With ωB97X-D3(BJ), we obtain for the gas-phase reaction CH3CH2SH + Si(NH2)4 → NH3 + Si(NH2)3(SCH2CH3) (second reactant: a molecular model of an amino group; surface modeled: silicon nitride) a length of the reacting H–S bond in the first reactant of 1.34 Å, a Mayer bond order of the first reactant's reacting hydrogen–sulfur bond of 0.97, a separation between the Si and N atoms of the second reactant's reacting bond of 1.72 Å, a Si–N Mayer bond order in the second reactant (reacting bond) of 1.18 and a Si Hirshfeld charge (reactant 2) of 0.46 e. With ωB97X-D3(BJ), we obtain for the gas-phase reaction CH3CH2SH + Si(CH3)(OSiH3)3 → CH4 + Si(OSiH3)3(SCH2CH3) (second reactant: a molecular model of a methyl; surface modeled: a low-k organosilicate) a length of the reacting H–S bond in the first reactant of 1.34 Å, a Mayer bond order of the first reactant's reacting hydrogen–sulfur bond of 0.97, a separation between the Si and C atoms of the second reactant's reacting bond of 1.84 Å, a Si–C Mayer bond order in the second reactant (reacting bond) of 1.22 and a second reactant's Hirshfeld charge on the reaction-site silicon atom of 0.57 e. With ωB97X-D3(BJ), we obtain for the gas-phase reaction CH3CH2SH + cyclo[OSiH2OSiH2OSiH2OSiH2] → CH3CH2SSiH2OSiH2OSiH2OSiH2OH (second reactant: a molecular model of a siloxane ring of four Si; surface modeled: silica) a length of the reacting H–S bond in the first reactant of 1.34 Å, a Mayer bond order of the first reactant's reacting hydrogen–sulfur bond of 0.97, a separation between the Si and O atoms of the second reactant's reacting bond of 1.63 Å, a Si–O Mayer bond order in the second reactant (reacting bond) of 1.12 and a second reactant's Hirshfeld charge on the reaction-site silicon atom of 0.5 e.